formula & case & theory & Ga-F distance (breaking bond) [Å] & Ga-F Mayer bond order (breaking bond) & H-O distance (breaking bond) [Å] & H-O Mayer bond order (breaking bond) & Ga-O distance (forming bond) [Å] & Ga-O Mayer bond order (forming bond) \\
\hline
the transition state of the gas-phase protolysis GaF3 + CH3C(O)OH → Ga(CH3C(O)O)F2 + HF & singlet path & ωB97X-D3(BJ) & 2.14 & 0.31 & 1.70 & 0.06 & 1.91 & 0.96 \\